a shorted capacitor of tetragonal (P4mm) PbZr0.5Ti0.5O3 (001) between Pt(001) electrodes, 16 cation planes thick, ending in (Zr,Ti)O2 below and PbO above, ordered alloy, fcc Pt strained to fit the film, abrupt single-domain model, polarized away from the top interface, planes counted from the interface that the polarization points away from; r2SCAN+rVV10 (remark: not checked against measurements); DOS at the Fermi level in cation layer 1 0.17 per eV per cation; DOS at the Fermi level in cation layer 2 0.025 per eV per cation; DOS at the Fermi level in cation layer 3 0.0067 per eV per cation; DOS at the Fermi level in cation layer 4 0.0011 per eV per cation; DOS at the Fermi level in cation layer 5 0.00024 per eV per cation; DOS at the Fermi level in cation layer 6 4.3e-05 per eV per cation
aqueous conversion of [Au(SO4)(OH)(H2O)2] (square planar, singlet, ligand bound by 1 sulfuryl O) to [Au(HSO4)(OH)2(H2O)] (square planar, singlet, ligand bound by 1 sulfuryl O, protonated at sulfuryl O), balanced by liquid water; ligand, in any protonation state: sulfate; r2SCAN-D4/SMD//B3LYP-D4 with no outer waters (remark: not checked against measurements); ΔG⦵ at 25 °C -1.3 kJ/mol
hydroxylated (0001) surface of hexagonal La2O3 with 10.0 OH groups per nm², F atom (in ClF, which has no bond to the surface; bonded to Cl) of reacted ClF3 (split into ClF2 (on La) and F (on La)), coverage 0.83 × 10¹⁴ cm⁻²; PBEsol ΔSCF on r2SCAN+rVV10 geometries (remark: its lab check passed, but had no case like this; one of several forms of this termination; the surface is metastable, as it has a lower form; other products may be lower; a little less sure, as it converged slowly); F 1s BE (vs. E_vac of the adsorbate-free surface, one-point calibration to experiment) 688.75 eV
theta-alumina, F at the O position paired with F at the O position, charge -1, spin 1/2, on the O site with 3 Al at a mean 1.83 Å and the O site with 3 Al at a mean 1.79 Å, about C1 symmetry, nucleus: O with 4 Al at 1.79 to 2.04 Å, 3.08 Å from the atom with the most spin; HSE06; ¹⁷O principal hyperfine coupling constant (smallest in magnitude) -50.4 MHz; ¹⁷O A-tensor eigenvalue of intermediate magnitude -50.6 MHz; largest-magnitude principal value of the ¹⁷O hyperfine tensor -66.7 MHz; core contribution to the ¹⁷O Fermi contact term 3.40 MHz
amorphous-state HfOF2, reaction Hf(NMe2)2* + 2 F* → Hf vacancy + HfF2(NMe2)2(g) at a top Hf atom (originally bonded to 6 F), 1.39 nm² surface cell; rev-vdW-DF2//r2SCAN+rVV10 (remark: not checked against measurements; one site of one small amorphous model); ΔE_des of the etch product 2.83 eV
the reaction Pt(CH3)2(CO)2* → Pt(CH2)(CH3)(CO)2* + H* on Si-terminated PtSi(011) (axes b < a < c) precovered with 15.8 Si per nm², 1.58 nm² cell; rev-vdW-DF2 (remark: the surface itself rearranges; the search may have missed a lower arrangement of the layer; a lower path, on which other bonds change too, may exist); r(C···H) of the scissile bond in the transition structure 1.46 Å; transition-state imaginary-mode wavenumber with immobile slab atoms, sign dropped 1181 cm^-1; q_ads(TS), net Bader charge -0.60 e; ZPE(TS) − ZPE(reactant state) -0.18 eV
monoclinic ZrO2 [P21/c], Al on Zr's site next to Ga on Zr's site, charge -1, spin 1/2, about C1 symmetry, nucleus: Zr with 7 O at 2.03 to 2.29 Å, 2.23 Å from the atom with the most spin; r2SCAN on HSE06 geometries (remark: this charge is never the stable one); C_Q(⁹¹Zr) 34.5 MHz; net spin within the atom's Voronoi cell -0.009 electrons
the reaction Ti(CH3)2Cp2* → Ti(CH2)(CH3)Cp2* + H* on Si-terminated C54-TiSi2(111) precovered with 5.5 I per nm², 1.82 nm² cell; rev-vdW-DF2 (remark: the layer rearranges into a higher form than its reference, and a lower one may exist); r(C···H) of the scissile bond in the transition structure 1.55 Å; transition-state imaginary-mode wavenumber with immobile slab atoms, sign dropped 1105 cm^-1; q_ads(TS), net Bader charge -0.57 e; ZPE(TS) − ZPE(reactant state) -0.12 eV
interfacial Nb in the Cu(111)/Ti-TiN(111) coincidence interface (Ti-terminated TiN), A = 0.66 nm² per solute, coincidence lattice of 4:3 surface meshes, azimuthal rotation 30°, TiN strained by -2.4% and -2.4%; RPBE (remark: the same calculation in r2SCAN missed its lab check; an idealized interface, with no sites tried inside the TiN; the conductor would break within itself first); effect of solute on work of separation, per solute atom, Rice-Wang (positive = cohesion-enhancing, negative = embrittling), TiN-side fracture surface carrying the solute 1.00 eV
amorphous In-Ga-Zn oxide (In:Ga:Zn = 3:2:1), In atom (bonded to 6 O; 3.99 Å from the defect) at an O vacancy holding one H (charge -1; as H on metal; the missing O was bonded to 2 In, 1 Ga and 1 Zn; nearest metals Zn at 1.8 Å, Ga at 2.0 Å, In at 2.2 Å, In at 2.6 Å and In at 3.3 Å); r2SCAN (remark: not checked against measurements; a learned potential made the glass; it may ionize in a larger cell; metals trap two of the electrons, and in HSE06 such forms are almost never as stable as charge +1; includes a lasting rearrangement of the glass; without the cell's charged background, about 0.2 eV higher per unit of positive charge; with the core hole its sign may differ); In 1s BE shift (initial state only) vs. mean In BE of the defect-free film 0.17 eV; change in the atom's initial-state In 1s binding energy on introducing the defect -0.01 eV
glassy InGaZnO4, O atom (neighbours Ga at 1.82 Å (which has 4 O), Ga at 1.89 Å (4 O), In at 2.12 Å (6 O); 2.58 Å from the defect) at interstitial H (charge -1; as H on metal; nearest metals Ga at 1.7 Å, Zn at 1.7 Å, Zn at 2.7 Å, Ga at 3.3 Å and Ga at 3.3 Å); HSE06 ΔSCF on r2SCAN geometries (remark: not checked against measurements; a learned potential made the glass; usually not the lowest form at this charge; includes a lasting rearrangement of the glass; without the cell's charged background, about 0.2 eV higher per unit of positive charge); ΔE_B(O 1s) with respect to the pristine-film O average -0.14 eV
SiO2(101) surface (α-cristobalite) bearing 4.9 OH/nm² as single silanols, reaction O-Co(C5H5)* + HCOOH → O-Co(O2CH)* + CpH (co-reactant's ligand exchange; following O-H* + CoCp2 → O-Co(C5H5)* + CpH; the grafted Co is bonded to one O and one OH of the surface), 1.63 nm² surface cell; r2SCAN+rVV10 (remark: not checked against measurements; its electronic state is in doubt; the reference surface isn't in its lowest form); E_ads before reaction (negative = bound) -1.08 eV; reaction energy after desorption of the gaseous product, relative to the separated reactants -0.07 eV; E_rxn at the most stable site found (separated products vs. separated reactants) -0.18 eV; reaction energy from separated reactants to adsorbed products, before desorption -0.49 eV
rhombohedral Bi2Se3 [R-3m], Cu on Bi's site; DD-RSH-CAM (remark: this method missed its lab check on levels); ZPL position for electron capture by a center of charge -1 0.33 eV; reorganisation energy λ for electron capture by a centre of charge -1 0.62 eV; ⟨ħω⟩ (e⁻ capture, initial q = -1) 10 meV; lower limit of the Huang-Rhys parameter for electron capture at q = -1 64.2; classical barrier height E_b for radiationless electron capture at defect charge -1 0.03 eV
F-43m InAs with [Hg_In] = 1.1×10²¹ cm⁻³ (6.25% of In sites), ordered doping with neutral centers, lattice parameters constrained to undoped r2SCAN+rVV10 values, excluding spin-orbit coupling; TASK on r2SCAN geometries (remark: the same calculation in HSE06 missed its lab check); calculated doping-induced band gap change between the host-like band edges -0.132 eV
rutile germanium dioxide, Cr at the Ge position, global-minimum configuration found for each charge state; r2SCAN (remark: the supercell may bias an open shell's anisotropy; not checked against measurements); algebraically smallest eigenvalue of P_ij, the elastic dipole tensor, in the 0 charge state (positive if the crystal expands) 0.2 eV; median of the three elastic dipole tensor eigenvalues for the defect with charge 0 (positive when the crystal tends to expand) 0.2 eV; elastic dipole tensor, max. principal value (q = 0, > 0 for expansion) 2.7 eV
the gas-phase insertion AlF3 + SiHCl → Al(SiHClF)F2; transition-state theory with Eckart tunneling on PBE0-D3(BJ)//ωB97X-D3(BJ) (remark: the same calculation in ωB97M-V missed its lab check on rates; in ωB97M-V at 300 °C it's limited by collisions, so only an upper bound; overstated, as the saddle lies below the reactants; may be far slower at low pressure); log10 of the bimolecular rate constant in cm³/(molecule·s) at 100 °C (high-pressure limit) -9.4; log10 of the bimolecular rate constant in cm³/(molecule·s) at 200 °C (high-pressure limit) -9.4; log10 of the bimolecular rate constant in cm³/(molecule·s) at 300 °C (high-pressure limit) -9.3; log10 of the bimolecular rate constant in cm³/(molecule·s) at 400 °C (high-pressure limit) -9.3